{"compound": "C₆H₁₄CuN₄O₁₂", "space_group": "P1̄, No. 2", "method": "vdW-DF-C09", "remark": "doubtful: it includes the strain energy of another functional's geometry", "E_form [eV atom⁻¹]": -0.89}
{"compound": "NiAs-type ScTe", "space_group": "P63/mmc", "system": "-1.6% uniaxial strain along [11-20]", "method": "r²SCAN", "mass density [g/cm³]": 5.606, "mean NN distance [Å]": 2.944, "shortest bond length from Sc to its first coordination sphere [Å]": 2.944, "largest Sc–ligand distance in the first coordination shell [Å]": 2.953, "mean transverse normal strain [%]": 0.452, "experimental value": "unstrained ScTe (hexagonal, P63/mmc): density = 5.65 g/cm³ (298 K)"}
{"compound": "MnAgCuAl", "space_group": "F4̄3m, No. 216", "system": "-2% (001) biaxial strain", "method": "PBEsol+SOC", "magnetization M [Bohr magnetons per atom]": 0.90}
{"compound": "LuInCu2Te4", "space_group": "P2/m", "method": "GGA-PBEsol", "computed bandgap energy [eV]": 0.00}
{"compound": "ruthenium tetraoxide", "space_group": "C2/c, No. 15", "system": "-1% (001) biaxial strain", "method": "PET-MAD-S 1.6+D3(BJ) (machine-learned potential)", "energy difference ΔE with respect to the unstrained lattice [meV per atom]": 0.270, "average in-plane stress (σxx + σyy)/2 (tensile > 0) [GPa]": -0.286}
{"compound": "UIr₃B₂", "space_group": "P6/mmm, No. 191", "method": "r²SCAN", "remark": "doubtful", "frequency of the lowest Γ-point optical mode (negative values denote imaginary frequencies) [1/cm]": 65.30}
{"compound": "Ca2MnCl6", "space_group": "R-3", "method": "rev-vdW-DF2", "cell volume per atom [Å^3/atom]": 25.6}
{"compound": "TaSi₃C₄", "space_group": "Amm2, No. 38", "system": "at a pressure of 6 GPa", "method": "PET-OMAD-S (machine-learned potential)", "cell volume per atom [Å^3/atom]": 11.0}